PBE0-D3(BJ)//ωB97X-D3(BJ) gives the gas-phase dissociative ionization e⁻ + SnH(OMe)3 → SnH(OMe)2⁺ + OCH3 + 2 e⁻ (remark: not checked against measurements) a 0 K thermochemical limit for the reaction of 10.40 eV. PBE0-D3(BJ)//ωB97X-D3(BJ) predicts that the gas-phase dissociative electron attachment e⁻ + AlMe(NH3) → Al(NH3) + CH3⁻ (remark: not checked against measurements; a structure keeps a stray imaginary mode) has a 0 K thermochemical limit for the reaction of 2.90 eV. PBE0-D3(BJ)//ωB97X-D3(BJ) gives the formation of the TaI⁺/O⁻ ion pair in electron collisions with free TaOI molecules (remark: not checked against measurements; a ground state's spin is unsure) a 0 K thermochemical limit for the reaction of 13.72 eV. B2GP-PLYP-D3(BJ)//ωB97X-D3(BJ) gives the gas-phase dissociative electron attachment e⁻ + TaCl2(OMe) → TaCl(OMe)⁻ + Cl (remark: not checked against measurements; a ground state's spin is unsure) a 0 K thermochemical limit for the reaction of 3.90 eV.